Within HSE06 on r²SCAN geometries, an O atom (bonded to 1 In and 2 Ga at 1.82 to 2.24 Å) in amorphous InGaZnO4 with a low mass density of 5.24 g cm⁻³ (defect-free, melt-quenched sample 6) (remark: such values missed their lab check; a learned potential made the glass) is found to have a ¹⁷O C_Q of 5.26 MHz.
Within r²SCAN on r²SCAN+rVV10 geometries, reacted TiCl4 (split into Cl2Ti (on W) and 2 × Cl (on W)) on adsorbate-free W (110) facet (adsorbed at a surface density of 0.88 × 10¹⁴ per cm²) (remark: other products may be lower) is found to have a work function with the adsorbate present of 4.45 eV.
Within PBE0-D3(BJ)//ωB97X-D3(BJ), the gas-phase dissociative electron attachment e⁻ + W(NtBu)2(NMe2)2 → W(NtBu)2(NMe2)⁻ + NMe2 (remark: not checked against measurements) is found to have a minimum energy thermochemically required for the reaction at 0 K of 2.53 eV.
Within rev-vdW-DF2, HN(CH3)2 adsorbed on Si/Ti-terminated Ti5Si3(0001) (remark: this method missed its lab check on binding energies; the program warned about an electronic state) is found to have an adsorption Gibbs free energy ΔG_ads(T, p) at T = 200 °C and p = 10 Pa, harmonic approximation of -0.12 eV, an adsorption Gibbs free energy ΔG_ads(T, p) at T = 300 °C and p = 10 Pa, harmonic approximation of 0.13 eV and an adsorption Gibbs free energy ΔG_ads(T, p) at T = 400 °C and p = 10 Pa, harmonic approximation of 0.38 eV.
Within r²SCAN+rVV10//rev-vdW-DF2, the N-transfer step from adsorbed HCN to the Ru(10-11) surface, HCN* → CH* + N* (remark: not checked against measurements) is found to have a reaction energy for separately adsorbed reactants and products of -1.30 eV.
Within r²SCAN+rVV10, a free-standing (111) film of 5 cation layers cut from polar orthorhombic (Pca21) Hf0.5Zr0.5O2 (polar axis c, Hf and Zr in alternate planes, with 6 H2O taken up on each face per 45 Å² cell) (remark: not checked against measurements) is found to have an average cation–OH bond length for 2-fold coordinated OH on the positive polar surface of 2.17 Å, an average net Bader charge of 2-fold cation-coordinated OH at the positive polar surface of -0.70 e, an average cation–OH bond length for 3-fold coordinated OH on the positive polar surface of 2.30 Å, an average net Bader charge of 3-fold cation-coordinated OH at the positive polar surface of -0.70 e, a mean Bader charge of H2O bound to no cations (at the polarization's positive face) of -0.02 e and a mean bond distance to the cation for 1-coordinate H2O on the positively polarised face of 2.40 Å.
Within r²SCAN + Kubo-Greenwood on PBEsol geometries, randomly placed P atoms on Si sites in MoSi2 (I4/mmm) (5.8 per 100 lattice sites, or 9% of the Si sites, atoms at rest, averaged over directions) (remark: not checked against measurements; over 15% unsure, as the sampled cells differ; the extrapolation to zero broadening is over 20% unsure; the cells have too few levels near the Fermi level for a sure extrapolation; the host has few or slow carriers, so it may be off severalfold) is found to have an electrical resistivity in the T → 0 limit of 47.2 μΩ·cm and a ratio of residual resistivity ρ0 to defect content of 8.1 μΩ cm per % of sites.
Within RPBE//r²SCAN+rVV10, the reaction O-Sn(NMe2)3* + H2O + H2O → O-Sn(NMe2)2(OH)* + HNMe2 + H2O (co-reactant's ligand exchange; following O-H* + Sn(NMe2)4 → O-Sn(NMe2)3* + HNMe2; the grafted Sn is bonded to one O of the surface) on low-cristobalite SiO2(101) with 4.9 single silanol groups per square nanometre (periodic surface cell, 1.63 nm²) (remark: not checked against measurements) is found to have a co-adsorption energy of both molecules before reaction, negative if bound of -0.61 eV, a ΔE_rxn from the separated reactants to the separated products of -0.52 eV, a best-site reaction energy including product desorption, from separated reactants to separated products (best of the sites found) of -0.59 eV, an E_rxn with the gaseous product still adsorbed, relative to the separated reactants of -0.48 eV and a desorption energy E_des of both volatile products of -0.05 eV.
Within B2GP-PLYP-D3(BJ)//ωB97X-D3(BJ), the gas-phase dissociative electron attachment e⁻ + In(iPr)3 → In(iPr)2⁻ + iPr (remark: not checked against measurements) is found to have a minimum energy thermochemically required for the reaction at 0 K of 0.83 eV.
Within PBEsol on r²SCAN geometries, Ir on Cu's site at the intrinsic stacking fault on (111) in copper (Cu) (Fm-3m, cubic) (remark: not checked against measurements) is found to have a ΔE_seg (site adjacent to the fault plane, nearest position, negative = segregation favored) of 0.021 eV and a ΔE_seg (most favorable site near the fault, negative = segregation favored) of -0.013 eV.
Within hybrid DFT (HSE06), La replacing Hf in monoclinic hafnium oxide (charge 0, spin 1/2, about C1 symmetry, nucleus: O with 2 Hf at 2.04 to 2.10 Å, 1 O at 2.10 Å and 1 La at 2.36 Å, with the most spin) is found to have a spin-up minus spin-down p occupation in the atom's PAW sphere of 0.426 electrons.
XeF2 adsorbed on a free sheet of graphene (coverage 0.77 per nm², intact) was studied in rev-vdW-DF2//r²SCAN+rVV10 (remark: not checked against measurements), where its electronic adsorption energy ΔE_ads, exothermic negative equals -0.24 eV.
Within r²SCAN+rVV10//rev-vdW-DF2, HI* → H* + I* on Mo(110) (remark: the same calculation in rev-vdW-DF2 missed its lab check; the saddle is mainly another motion than the bond's breaking) is found to have a forward barrier Ea,fwd, referenced to the adsorbed reactant of 0.01 eV and an ETS relative to the gas-phase reactant of -0.99 eV.
the gas-phase reaction Ta(nPr)F4 → TaF4 + nPr was studied in CCSD(T)//PBE0-D3(BJ), where its bond dissociation enthalpy (BDE) at 298 K equals 281.5 kJ/mol.
An O atom (bonded to 4 In at 2.15 to 2.29 Å) in amorphous In-Ga mixed oxide with a molar In-to-Ga ratio of 3:1 (defect-free, melt-quenched sample 3) was studied in LAK on r²SCAN geometries (remark: such values missed their lab check; a learned potential made the glass), where its ¹⁷O C_Q equals 4.33 MHz.
an adsorbed Ru monomer on ML 1T-HfS2 (unreacted with the surface) was studied in rev-vdW-DF2 (remark: the same calculation in r2SCAN+rVV10 missed its lab check), where its Eb = E_slab + E_atom − E_slab+atom equals 4.91 eV.
Within r²SCAN+rVV10, the reaction [C6H5S]* + HfCl4 → Cl* + [C6H5S]HfCl3 at a full inhibitor layer of benzenethiol (bound by PhSH + NH2* → C6H5S* + NH3; 3.4 per nm²), less one molecule per cell, on a-Si3N4 with 4.3 NH2/nm² and 4.3 NH/nm² (simulation cell cross-section 1.16 nm²) (remark: an unconfirmed saddle; one patch of a glass that a learned potential made; the slab has a lower form) is found to have a Bader charge of the reacting Si atom at the transition state of 2.94 e, a Bader charge of the reacting S atom at the transition state of -0.47 e, a Bader charge of the reacting Hf atom at the transition state of 2.44 e and a Bader charge of the reacting Cl atom at the transition state of -0.69 e.
Within ωB97M-V/C-PCM//B3LYP-D4, aqueous-phase Si–H scission of Si(OH)F2-H by the OH⁻ ion (3 added explicit waters, c(etchant) = 1 mol/L, along the associative path) (remark: this method missed its lab check) is found to have a Gibbs free energy barrier at 25 °C (largest rise from the reactants or any preceding minimum) of 74.6 kJ/mol and a log10 of the per-bond transition state theory rate in s⁻¹ at 25 °C in 1 M etchant of -0.3.
Within B2GP-PLYP-D3(BJ)//ωB97X-D3(BJ), the gas-phase dissociation GeMe(vinyl) → GeMe + C2H3 (remark: not checked against measurements) is found to have a bond dissociation energy at 0 K of 3.23 eV.
the gas-phase reaction Hf(iBu)Cl3 → HfCl3 + iBu was studied in ωB97M-V//PBE0-D3(BJ) (remark: not checked against measurements), where its bond dissociation enthalpy (BDE) at 298 K equals 310.8 kJ/mol, its ΔG (298 K, 1 bar) equals 254 kJ/mol, its ΔG (500 K, 1 bar) equals 214 kJ/mol and its ΔG (700 K, 1 bar) equals 174 kJ/mol.
Al on free-standing graphene with a 21.8° tilt GB (5-7 defects) (at the relaxed adatom position) was studied in r²SCAN+rVV10, where its q_Bader(Al) equals 0.84 e and its shortest Al–C interatomic distance equals 2.38 Å.
the gas-phase reaction HfCp2Cl2 + SiH3OH → Hf(OSiH3)Cp2Cl + HCl (second reactant: a molecular model of a lone silanol, in its smallest model; surface modeled: silica) was studied in ωB97X-D3(BJ), where its length of the newly formed Hf–O bond in the first product equals 1.97 Å, its Mayer bond index for the Hf-O bond formed in the first product equals 0.96, its Hirshfeld atomic charge of hafnium in product 1 equals 0.58 e, its newly formed H–Cl bond distance in product 2 equals 1.28 Å and its MBO of the newly formed H–Cl bond in product 2 equals 0.99.
Mn→Ru substitution (Mn in place of Ru) at the Σ3 (111)[1-10] symmetric tilt GB in CsCl-structure RuAl (substitutional at a Ru site 2.6 Å from the GB plane, one solute per 0.62 nm²) was studied in DFT (r2SCAN) (remark: not checked against measurements), where its impurity segregation energy with respect to a substitutional lattice site in bulk RuAl (negative if bound) equals 0.00 eV.
A C atom (bonded to H and 2 C; one of 3 alike) of intact adsorbed benzaldehyde on pristine TiN(100) (adsorbed at a surface density of 0.86 × 10¹⁴ per cm²) was studied in PBEsol ΔSCF on r²SCAN+rVV10 geometries (remark: not checked against measurements), where its core-level C 1s binding-energy shift (relative to C bonded to H and 2 C in gaseous benzaldehyde, 1.39 and 1.39 Å from its heavy neighbours, after adding the adsorbate-free surface's work function) equals -3.24 eV.
Within ωB97M-V/SMD//B3LYP-D4, GeH2(SiH3)–SiH3 + H2O (aqueous Ge–Si cleavage, SiGe cluster model) (+3 explicit H2O, pure H2O, direct, no adduct) (remark: this method missed its lab check) is found to have a ΔE_elec of the reactant complex vs. separated reactants of -18.5 kJ/mol, an electronic energy of the first transition state relative to the separated reactants (Ge-O forms and Ge-Si breaks) of 159.7 kJ/mol, an electronic energy ΔE of the intermediate (scissile bond broken, incoming group attached to the center) with respect to the free reactants of 148.0 kJ/mol, an electronic energy ΔE of the second TS (transfer of 2 H) measured from the separated reactants of 160.4 kJ/mol and a ΔEel(separated reactants → product complex) of -7.9 kJ/mol.
B on Ga's site next to interstitial F in wurtzite GaN (P63mc) (in its lowest form at each charge) was studied in DFT (r2SCAN) (remark: not checked against measurements), where its relaxation volume in charge state 0 equals 0.8 Å³, its strain derivative of the formation energy in charge state 0 under tensile biaxial strain in the (001) plane equals -110 meV/%, its lowest slope of formation energy vs. tensile strain among defect orientations, uniaxial stress along [100], charge 0 equals -106 meV/% and its highest slope of formation energy vs. tensile strain among defect orientations, uniaxial stress along [100], charge 0 equals 101 meV/%.
Within DFT (r2SCAN), an O atom (neighbours In at 2.07 Å (which has 5 O), In at 2.10 Å (5 O), In at 2.12 Å (4 O), In at 2.53 Å (6 O); 2.79 Å from the defect) at an O vacancy holding two H (charge 0; as two H on metals; the missing O was bonded to 4 In; nearest metals In at 2.2 Å, In at 2.2 Å, In at 2.2 Å, In at 2.3 Å and In at 3.7 Å) in In-Ga-Zn oxide (amorphous, 4:1:1 metal atomic ratio) (remark: such values missed their lab check; a learned potential made the glass; includes a lasting rearrangement of the glass) is found to have a ¹⁷O C_Q of 2.72 MHz and an electric-field-gradient (EFG) asymmetry η of 0.61.
The band of the Si-Br stretch of Br bonded to Si (mixed with the motion of the slab's own bonds; 8 modes per cell) on bromine-terminated silicon (100)-(2×1) with one bromine atom at each end of every dimer (supercell cross-section 1.2 nm²) was studied in rev-vdW-DF2, where its average length of the stretching bonds equals 2.239 Å.
Butyl(dimethylamino)dimethylsilane adsorbed on amorphous Al2O3 with 7.2 OH per nm² (2.22 nm² cell) was studied in r²SCAN+rVV10 (remark: not checked against measurements; one patch of a glass that a learned potential made; the slab has a lower form), where its molecular adsorption energy (negative if bound) equals -1.42 eV.
Within ωB97M-V//PBE0-D3(BJ), the gas-phase reaction [ZnCl(OAc)]2 → 2 ZnCl(OAc) (remark: not checked against measurements) is found to have a ΔH_diss at 298 K of 111.9 kJ/mol, a ΔG (298 K, 1 bar) of 57 kJ/mol, a ΔG (500 K, 1 bar) of 18 kJ/mol and a ΔG (700 K, 1 bar) of -21 kJ/mol.
Within ωB97X-D3(BJ), gaseous WO2S⁺ (doublet, cation of: dioxosulfidotungsten) is found to have a r(W-O) (center to ligand) of 1.673 Å, a W-S internuclear distance of 2.243 Å, an O–W–O angle of 107 deg and a bond angle ∠(O–W–S) of 103 deg.
*Mo(NH2)Cl3 + *H → *Mo(NH2)Cl2 + *HCl over Mo/N-terminated β-phase Mo2N(001) was studied in harmonic transition-state theory on rev-vdW-DF2 (remark: this method missed its lab check on barriers; the program warned about an electronic state; only an estimate, as no saddle converged), where its log₁₀(k1/s⁻¹), forward step, per site with θ = 1 for each adsorbed reactant, T = 200 °C equals -15.0, its log₁₀(k1/s⁻¹), forward step, per site with θ = 1 for each adsorbed reactant, T = 300 °C equals -10.0, its log₁₀(k1/s⁻¹), forward step, per site with θ = 1 for each adsorbed reactant, T = 400 °C equals -6.4 and its log10 of the reverse rate constant in s⁻¹ at 300 °C, per site at unit coverages equals 7.5.